B1WC gives Ba4P2O (space group Cmce, No. 64) (under biaxial strain of +1% in the (001) plane) a calculated smallest direct gap of 1.667 eV, an energy relative to the unstrained cell of 0.782 meV/atom and a mean in-plane stress, positive in tension of 0.590 GPa.
HSE06 predicts that BaY2O4 (space group Fd-3m, No. 227) has a calculated smallest direct gap of 5.254 eV.
HSE06 gives CuGePS (space group R3m) (+2.25% shear strain between [1-100] and [11-20]) (remark: doubtful) a calculated smallest direct gap of 0.603 eV.
HSE06 gives In2GaAlP4 (space group Pmm2, No. 25) (at the lattice parameters of In2GaAlAs4) a calculated smallest direct gap of 1.433 eV.
As measured, unstrained Mg3N2 (anti-bixbyite, Ia-3) has a band gap of 2.8 eV. r2SCAN gives Mg3N2 (space group P63/mmc) (-2.25% biaxial strain in the (0001) plane) a calculated smallest direct gap of 1.994 eV.
r2SCAN predicts that Hf2Sn3S10 (space group P-3m1) has a calculated smallest direct gap of 2.003 eV.
r2SCAN gives CsSrInCl6 (space group P312, No. 149) a calculated smallest direct gap of 4.515 eV.
LC-ωPBE predicts that RbK2ReO4 (space group I-4, No. 82) ((001)-plane biaxial strain: +1.6%, cell clamped out of plane) has a calculated smallest direct gap of 9.203 eV, an energy relative to the unstrained cell of 3.002 meV/atom and a mean in-plane stress, positive in tension of 1.461 GPa.
RS-DDH+SOC predicts that AgTaCl6 (space group R-3, No. 148) (under biaxial strain of -0.75% in the (0001) plane) has a calculated smallest direct gap of 4.033 eV.
HSE06 gives Cd3Mg3S5Te (space group P3m1, No. 156) a calculated smallest direct gap of 1.048 eV.
r2SCAN gives Mg4Zn4S5Se3 (space group P3m1, No. 156) a calculated smallest direct gap of 2.246 eV.
HISS gives Th2NSbO (space group P3m1, No. 156) a calculated smallest direct gap of 0.571 eV.
HSE06 predicts that ScInS2 (space group P63/mmc) (-3% biaxial strain in the (0001) plane) has a calculated smallest direct gap of 2.138 eV, an energy relative to the unstrained cell of 14.75 meV/atom and a mean in-plane stress, positive in tension of -3.662 GPa.
evGW0@r2SCAN gives TeS2 (space group R-3m, No. 166) a calculated smallest direct gap of 1.074 eV.
HSE06 predicts that SrGe2Te3 (space group P-3m1, No. 164) has a calculated smallest direct gap of 1.591 eV.
PBEsol predicts that AuZn2AlTe4 (space group I-42m, No. 121) (at the lattice parameters of AgZn2AlTe4) has a calculated smallest direct gap of 0.692 eV.